First-principles data

Zr2N2ICl (R3m, rhombohedral) by r2SCAN+rVV10 -> D_calc 5.39 g/cc, formation energy ΔEcp relative to the most competing phases 14 meV/atom, cohesive energy (E_coh) 5.97 eV/atom
YAl2SbS6 (Pm, monoclinic) by r2SCAN+rVV10 -> D_calc 3.10 g/cc, formation energy ΔEcp relative to the most competing phases 80 meV/atom, cohesive energy (E_coh) 4.56 eV/atom